We ran r2SCAN on Cu2Pd5Sc (Pbam) and found that its real part ε1 of the complex permittivity for 633 nm light is -6.3 and its absorptive part ε2 of the complex permittivity for 633 nm light is 21.
When Ga3PtRu2 (Cmmm) is calculated with r2SCAN, the real part ε1 of the complex permittivity for 633 nm light is 4.5 and the absorptive part ε2 of the complex permittivity for 633 nm light is 18.